Calculated properties

formula	case	theory	remark	electric quadrupole coupling constant C_Q of the O-17 nucleus [MHz]
amorphous InGaZnO4	O atom (bonded to 2 In, 1 Ga and 1 Zn; to 3 In and 1 Zn without the defect; 3.08 Å from the defect) at interstitial H (charge -1; as a hydroxyl; nearest metals Zn at 2.4 Å, Ga at 2.7 Å, In at 2.8 Å, In at 2.9 Å and Zn at 3.3 Å)	LAK on r2SCAN geometries	such values missed their lab check; a learned potential made the glass; metals trap two of the electrons, and in HSE06 such forms are almost never as stable as charge +1; includes a lasting rearrangement of the glass	4.06